Calculated properties

According to SevenNet-0 (machine-learned potential), Cr$_{3}$Si (trichromium silicide) (No. 225) (+0.8% uniaxial strain along [001]) has an E(ε) − E(0) of 0.232 meV/atom and a longitudinal stress in uniaxial tension (+) or compression (−) of 0.816 GPa. At the DFT (r2SCAN) level, MgCN2 (R-3m) (+2% uniaxial strain along [0001]) shows an E(ε) − E(0) of 4.972 meV/atom and a longitudinal stress in uniaxial tension (+) or compression (−) of 7.531 GPa. At the r2SCAN+rVV10 level, NaLuO$_{2}$ (No. 194) (-1% uniaxial strain along [1-100]) shows an E(ε) − E(0) of 0.977 meV/atom and a longitudinal stress in uniaxial tension (+) or compression (−) of -2.398 GPa. At the DFT (PBEsol) level, Cs$_{5}$K$_{3}$S$_{2}$Se$_{2}$ (No. 8) (+2.4% uniaxial strain along [100], other dimensions held) shows an E(ε) − E(0) of 1.582 meV/atom and a longitudinal stress in uniaxial tension (+) or compression (−) of 0.492 GPa.